Simulation summary

ZrSi2 [Cmcm], off-center Ni on Zr's site; r²SCAN (remark: not checked against measurements); formation energy relative to the most stable Ni site in the extreme Zr-rich limit, where a native defect has zero formation energy: 3.36 eV; formation energy relative to the most stable Ni site in the extreme Si-rich limit, where a native defect has zero formation energy: 0.00 eV; ΔE_f relative to the most stable Ni site (midpoint chemical potentials): 1.01 eV